{"compound": "monoclinic CoGePtSi", "space_group": "P21", "method": "MACE-MPA-0 (machine-learned potential)", "remark": "without LO-TO splitting", "highest Γ-point phonon frequency [cm^-1]": 363}
{"compound": "orthorhombic PdSSe", "space_group": "Pca21", "method": "PBEsol", "remark": "without LO-TO splitting", "highest Γ-point phonon frequency [cm^-1]": 372}
{"compound": "rhombohedral CaPbS2", "space_group": "R-3m", "method": "PBEsol", "remark": "without LO-TO splitting", "highest Γ-point phonon frequency [cm^-1]": 251}
{"compound": "Al6P2As3Sb", "space_group": "Cm", "method": "PET-OMat-S+D3(BJ) (machine-learned potential)", "remark": "without LO-TO splitting", "highest Γ-point phonon frequency [cm^-1]": 415}